Simulation summary

Formula	Symmetry	Case	Method	Remark	Result
Ga-Zn-O in the amorphous phase (Ga:Zn at. ratio 5:1)	-	Ga atom (bonded to 5 O; 2.34 Å from the defect) at interstitial H (charge +1; as a hydroxyl; nearest metals Ga at 2.3 Å, Ga at 2.4 Å, Ga at 2.5 Å, Ga at 2.6 Å and Ga at 3.4 Å)	r2SCAN meta-GGA	such values missed their lab check; a learned potential made the glass; includes a lasting rearrangement of the glass	⁷¹Ga quadrupole coupling C_Q (eQV_zz/h) -14.0 MHz; η (EFG) 0.30
Fe_4 supported on β-Si3N4 (10-10) with 4.5 NH2 per nm² and 4.5 NH per nm²	-	no chemical reaction with the support	DFT (PBEsol)	the same calculation in r2SCAN+rVV10 missed its lab check; an atom lies within the surface; rests on an intact structure that is metastable against reacting with the surface; the flat form may be barely stable, or a saddle; the flat form isn't level	energy change on going from the flat-lying to the heaped or upright form -0.93 eV
α-quartz SiO2(10-10) with 7.6 vicinal silanols per 100 Å²	-	etch step (*O)2SiF2 + HF(g) → (*O)SiF3 + *OH (HF breaking the Si-O back bond; once the site has reacted with 1 HF), 1.31 nm² surface cell	HSE06-D3(BJ)//r2SCAN+rVV10	r2SCAN+rVV10 missed its lab check on barriers	activation energy from the adsorbed state 1.65 eV; transition-state energy relative to the separated reactants 0.95 eV; reverse barrier 1.17 eV
MoP	P-6m2	Pd migration by the vacancy mechanism, on P's site, paired with a vacancy of P, rich limits set by the pure elements or spontaneous vacancies, ignoring other compounds	RPBE on r2SCAN geometries	the same calculation in r2SCAN missed its lab check; diffusion in real samples may be far faster	diffusion activation energy at the equilibrium vacancy concentration under Mo-rich conditions 3.10 eV; diffusion activation energy at the equilibrium vacancy concentration under P-rich conditions 4.36 eV
RuSi	Pm-3m	randomly placed C atoms on Ru sites, 6.1 per 100 lattice sites, or 12% of the Ru sites, atoms at rest, averaged over directions	PBEsol + Kubo-Greenwood	the lattice partly rebuilt itself on relaxing	electrical resistivity in the T → 0 limit 147 μΩ·cm; specific residual resistivity of the defects ρ_0/c 24 μΩ cm per % of sites
V_N near the interfaces of SiO2 on polar-terminated Al0.25Ga0.75N	-	0.7 Å into the Al0.25Ga0.75N from interface 2, the N face, (000-1), of Al0.25Ga0.75N against SiO2, total charge +2, reaction: H in the N vacancy → the vacancy + H on a nearby anion	r2SCAN + harmonic transition-state theory	one path at one site in one model; may include a change elsewhere in the stack; only H's modes are counted; no tunnelling; not checked against measurements	deuterium kinetic isotope effect (k_H/k_D) on the forward rate constant at 125 °C 1.8; deuterium kinetic isotope effect (k_H/k_D) on the forward rate constant at 400 °C 1.6
4H-silicon carbide	P63mc, hexagonal	P–C complex (P_C–C_i), at a hexagonal (h) C lattice site, total spin moment 1 μB in the 0 charge state and 0 μB in the -1 charge state	DD-r2SCAN + one-dimensional multiphonon theory with HSE06 coupling	such values missed their lab check badly, and real capture can be far faster	direct non-radiative multiphonon capture cross-section for electrons at 300 K, defect initially in charge state 0 8.3e-17 cm²
bare rutile GeO2(110)	-	ordered monolayer of the alcohol C10H5F17O (R-OH → RO* + H*, R = 1H,1H,2H,2H-perfluorodecyl, H* on a surface anion), 2.8 molecules per nm², 1 per cell	rev-vdW-DF2	this kind of calculation missed its lab check; sensitive to the slab's thickness; such changes were mostly too negative	work function change upon coating (vacuum level shift, no band bending) -0.10 eV
a 4-atom Zn cluster on Ti(0001)	-	unreacted with the surface	DFT (PBEsol)	the same calculation in r2SCAN+rVV10 missed its lab check; a larger cell may hold a lower, longer shape; the program warned about an electronic state; the slab's magnetism may be an artefact	energy change on going from the flat-lying to the heaped or upright form 1.05 eV
single Co adatom on Cu(111) with Sn in a quarter of its top layer	-	-	r2SCAN+rVV10	this method missed its lab check on metal adatoms; the added element's arrangement is assumed	adsorption energy relative to the free atom (negative = bound) -3.270 eV
bare NiAl(110)	-	ordered monolayer of the amine C18H39N (R-NH2 → RNH2*, R = octadecyl), 3.46 molecules per nm², 2 per cell	rev-vdW-DF2	this kind of calculation missed its lab check	coating thickness t (highest atom of the surface before coating to highest atom of the monolayer, H ignored) 16.1 Å
alpha-aluminum oxide	-	Pb dopant on an Al site (Pb_Al), charge 0, spin 1/2, about C3 symmetry, nucleus: Al with 6 O at 1.82 to 1.99 Å, 2.95 Å from the atom with the most spin, mean of 3 alike	DD-PBE0 on HSE06 geometries	-	e²qQ/h of ²⁷Al -3.07 MHz; ∫(ρ↑ − ρ↓) dV over the atom's Voronoi cell -0.002 electrons
second transition state in the aqueous cleavage of the Si-N bond of Si(CH3)(OH)2-NHSiH3 (a cluster model of SiCN) by HF with H3PO4	-	3 further explicit waters, etchant at 1 mol/L, its parts already together, associative path; at this point: Si-N breaks	ωB97M-V/SMD//B3LYP-D4	-	Si(central)–N(leaving) Wiberg index 0.20; IAO atomic charge at the Si centre 1.82 e; partial charge on the leaving nitrogen from intrinsic atomic orbital analysis -0.97 e
monoclinic gallium(III) oxide	-	Hg dopant on a Ga site (Hg_Ga), charge +1, spin 1, on the Ga site with 6 O at a mean 2.00 Å, about Cs symmetry, nucleus: Ga with 6 O at 1.91 to 2.13 Å, 3.19 Å from the atom with the most spin, mean of 2 alike	HSE06 hybrid DFT	the isotropic part lacks core polarization	A_iso(⁶⁹Ga) -18.1 MHz; b(⁶⁹Ga) (axial hf term, A∥ = a + 2b) -0.09 MHz
product-side complex on the gas-phase ligand-exchange pathway from TiF4 + Ga(CH3)3 to Ti(CH3)F3 + Ga(CH3)2F	-	spin multiplicity 1	r2SCAN-D4//ωB97X-D3(BJ)	not checked against measurements	enthalpy relative to the separated reactants at 298 K -50.2 kJ/mol
reaction WH2Cp2(g) + 10 H2O2(g) → W(s) + 10 CO2(g) + 16 H2(g)	-	-	ωB97M-V with measured sublimation enthalpies	this method missed its lab check	reaction enthalpy at 298 K -28.94 eV
an extra He atom in amorphous MoN	-	in one cell, at the most stable site, with nearby atoms Mo 2.22, N 2.38, N 2.44, N 2.46, N 2.48, Mo 2.56 Å away	r2SCAN meta-GGA	a learned potential made the glass	helium vibrational wavenumber in the fixed host (lowest of three modes) 259 cm⁻¹; He vibrational frequency (host atoms fixed, middle of three modes) 349 cm⁻¹; He vibrational frequency (frozen host, highest of three modes) 527 cm⁻¹
diamond-cubic germanium	Fd-3m, cubic	B–S complex (B_Ge–S_Ge), at the measured lattice, charge 0, spin 1/2, about Cs symmetry, nucleus: Ge with 4 Ge at 2.44 to 2.45 Å, 6.1 Å from the atom with the most spin	HSE06 hybrid DFT	the isotropic part lacks core polarization	⁷³Ge hyperfine principal value A_1 (ordered by increasing magnitude) -10.6 MHz; ⁷³Ge A-tensor principal component (second largest in magnitude) -10.8 MHz; largest-magnitude principal value of the ⁷³Ge hyperfine tensor -14.6 MHz
t-phase HfO2 (space group P42/nmc) with 6.25 cation% Sc and 6.25 cation% V	-	relaxed lattice parameters and positions (zero stress), one Hf28Sc2V2O64 SQS, no configurational averaging	HSE06 hybrid DFT	not checked against measurements; the tetragonal cell is distorted, and is tetragonal only on average; the cell is held, and may deform if free	orientationally averaged ε_∞ 4.51
CoCl2(10-14) + 1 CoCl2 unit	-	reaction Co(PEt3)* + 2 Cl* → CoCl2(PEt3)(g) at the added Co atom (originally bonded to 4 Cl), 1.49 nm² surface cell	rev-vdW-DF2//r2SCAN+rVV10	not checked against measurements; another spin state is close in energy	energy cost of releasing the etch product from the surface into the gas phase 1.90 eV
an extra Mo atom in amorphous SrTiO3	-	charge +4, Fermi level at mid-gap, mean over cells' lowest sites	DD-PBE0 on r2SCAN geometries	not checked against measurements; a learned potential made the glass	dissolution energy with respect to a free Mo atom -6.58 eV
α-gallium(III) nitride	-	F–F complex (F_i–F_i), charge -2, Cs symmetry, further mode above the host's phonon bands: the 3rd highest of 4, largest on an N with 4 Ga as neighbours	r2SCAN meta-GGA	-	harm. freq. 779 cm⁻¹
Ga-Zn-O in the amorphous phase (Ga:Zn at. ratio 2:1)	-	Ga atom (bonded to 4 O; 3.65 Å from the defect) at an O vacancy holding two H (charge 0; as two H on metals; the missing O was bonded to 2 Ga and 2 Zn; nearest metals Ga at 2.2 Å, Ga at 2.4 Å, Zn at 2.5 Å, Zn at 2.6 Å and Ga at 3.6 Å)	r2SCAN meta-GGA	not checked against measurements; a learned potential made the glass; with the core hole its sign may differ	initial-state gallium 1s core-electron binding energy minus its mean value in the film without defects 0.12 eV; Ga 1s BE shift (initial state only, same atom, defective minus pristine) 0.11 eV
gas-phase dissociative electron attachment e⁻ + AlCl3(PMe3) → AlCl2(PMe3) + Cl⁻	-	-	CCSD(T)//ωB97X-D3(BJ)	not checked against measurements	E_th (thermochemical, 0 K) 1.78 eV
fluorite calcium fluoride	-	Bi dopant on a Ca site (Bi_Ca)	HSE06 hybrid DFT	a further charge may be stable; the carriers may be the host's own; a charge may not be stable	most positive stable charge state 3 e
monoclinic hafnia	-	Ca–vacancy complex (Ca_Hf–v_O), charge -1, spin 1/2, on the O site with 3 Hf at a mean 2.08 Å, about C1 symmetry, nucleus: Hf with 6 O at 2.04 to 2.23 Å, 3.44 Å from the atom with the most spin	HSE06 hybrid DFT	-	∫(ρ↑ − ρ↓) dV over the atom's Voronoi cell 0.230 electrons; atomic s spin population ρ_s (PAW sphere) 0.003 electrons; p-orbital spin population in the atom's PAW sphere 0.007 electrons; integrated d spin density inside the atomic PAW sphere 0.104 electrons
hydrogen-passivated Si(100)-2×1 surface with one H bonded to each dimer Si atom	-	reaction Si-H* + PCl3 → Si-PCl2* + HCl (ligand exchange on a hydrogen-ended surface), 1.18 nm² supercell	r2SCAN+rVV10	its k-points omit Γ, so the gap may be too wide	E_LUMO − E_vac of the slab after reaction, with any gaseous byproduct removed -3.85 eV
gas-phase dissociation YCl3(py)⁺ → YCl2(py) + Cl⁺	-	py: pyridine	ωB97M-V//ωB97X-D3(BJ)	not checked against measurements	reaction energy for dissociation at 0 K 8.60 eV
tetragonal (P42/nmc) ZrO2 with Ba on 3.12% of the cation sites and Mo on 3.12% of the cation sites	-	stress-free, one quasi-random Zr30BaMoO64 cell	HSE06 hybrid DFT	not checked against measurements	orientationally averaged ε_∞ 4.72
first TS of the aqueous Zr(OH)3-OZr(OH)3 + H3PO4 reaction (Zr-O bond breaking, cluster model of ZrO2)	-	no further explicit waters, etchant at 1 mol/L, a path on which the metal first binds the new group; at this point: Zr-O forms	ωB97M-V/SMD//B3LYP-D4	-	Zr(central)–O(leaving) Wiberg index 0.88; IAO atomic charge at the Zr centre 1.83 e; partial charge on the leaving oxygen from intrinsic atomic orbital analysis -0.83 e; forming-bond Zr–O Wiberg index 0.05
MoI4 adsorbed on Si-terminated Mo3Si(110) precovered with 14.8 H per nm²	-	surface cell area 1.35 nm²	rev-vdW-DF2	the layer rearranges into a higher form than its reference, and a lower one may exist; an adsorbed state may be short-lived	shortest adsorbate-surface Mo-Mo bond length 2.38 Å; smallest bond length between Mo of the adsorbate and Si of the surface 2.60 Å; smallest bond length between I of the adsorbate and Si of the surface 2.69 Å; smallest bond length between I of the adsorbate and Mo of the surface 2.91 Å; longest molybdenum-iodine bond length in the adsorbate 2.88 Å
Si_W in a-W64B20N16	-	averaged over sites	PBEsol on r2SCAN geometries	not checked against measurements; a learned potential made the glass; sites were chosen for an easy hop of the host's atom	vacancy exchange barrier with a neighboring W vacancy 0.21 eV